DFT results

When a cobalt substitutional on carbon in beta-SiC (charge +2, 1 unpaired electron, Co relaxed off the site, like an interstitial beside a vacancy) is calculated with GGA-PBEsol (remark: from a small supercell, whose images affect the defect strongly), the length of each of the 2 shortest Co–C contacts, counting neighbors of Co and of its unrelaxed position is 2.02 Å, the 3rd shortest Co–C distance, counting neighbors of Co and of its unrelaxed position is 2.05 Å, the length of each of the 3 shortest Co–Si contacts, counting neighbors of Co and of its unrelaxed position is 2.18 Å, the 4th shortest Co···Si contact distance among Si atoms adjacent to Co or to its initial position is 2.41 Å, the Co–Si distance (5th to 6th nearest Si among the neighbors of Co and of its initial site) is 2.43 Å and the 7th shortest Co···Si contact distance among Si atoms adjacent to Co or to its initial position is 3.66 Å.